Calculated properties

- Pt₂ThGe₂ (space group P4/nmm): r2SCAN+rVV10 density 13.52 g/cm³, energy above competing phases -94 meV/atom, cohesive energy 6.35 eV/atom, states at Fermi level 0.34 per eV per atom
- GaAsO₄ (space group P2₁/c): DFT (r2SCAN) density 6.08 g/cm³, energy above competing phases 23 meV/atom, cohesive energy 4.47 eV/atom; vs experiment: GaAsO4 (hexagonal, P3121): density = 4.2 g/cm³ (calculated from X-ray cell)
- perovskite Ni₃MgC: DFT (r2SCAN) density 6.51 g/cm³, cohesive energy 4.77 eV/atom, states at Fermi level 0.96 per eV per atom
- AuCu₆Rh (space group Immm): DFT (r2SCAN) density 11.17 g/cm³, energy above competing phases 36 meV/atom, cohesive energy 4.01 eV/atom, states at Fermi level 0.36 per eV per atom